| Crystal | Case | Functional | Remark | Coverage-induced shift of the transition-state energy from its clean-surface value, both relative to the gas phase [eV] |
|---|---|---|---|---|
| reaction Ru(chd)(CO)3* → Ru(CO)3* + chd* on Ru(0001) precovered with 1.3 chd per nm² | 1.59 nm² cell, chd: 1,3-cyclohexadiene | optB88-vdW//rev-vdW-DF2 | the same calculation in rev-vdW-DF2 missed its lab check on clean surfaces' barriers; the search may have missed a lower arrangement of the layer; the clean surface's value is doubtful | -0.31 |
| reaction Rh(acac)3* + H* → Rh(acac)2* + Hacac* on Rh(111) precovered with 7.6 H per nm² | 1.57 nm² cell, Hacac: acetylacetone (enol), acac: acetylacetonate | r2SCAN+rVV10//rev-vdW-DF2 | the same calculation in rev-vdW-DF2 missed its lab check on clean surfaces' barriers; the barrier may be too high, as the path starts above the reactants' lowest state; the energy of spin polarization is rev-vdW-DF2's; DFT didn't follow the whole path; the slab's lower magnetic state isn't used; the clean surface's cell may differ in width; the clean surface's value is doubtful | 0.98 |
| reaction of adsorbed MoO2Cl2 with adsorbed H to give adsorbed MoO2Cl and adsorbed HCl on Mo(110) pre-covered with 10.7 H atoms per nm² | surface cell area 1.12 nm² | r2SCAN+rVV10//rev-vdW-DF2 | the same calculation in rev-vdW-DF2 missed its lab check on clean surfaces' barriers; only an estimate, as no saddle converged; the clean surface's value is doubtful | 0.90 |
| reaction of adsorbed N2H4 with adsorbed F to give adsorbed NH2NH and adsorbed HF on Ir(111) pre-covered with 7.8 F atoms per nm² | surface cell area 1.03 nm² | optB88-vdW//rev-vdW-DF2 | the same calculation in rev-vdW-DF2 missed its lab check on clean surfaces' barriers | -1.41 |